{"compound": "Li2ZrTeO6", "space_group": "R3", "method": "r²SCAN", "ΔHf [eV atom⁻¹]": -2.32}
{"compound": "Cu3PaSe4", "space_group": "P-43m", "method": "r²SCAN", "ΔHf [eV atom⁻¹]": -0.50}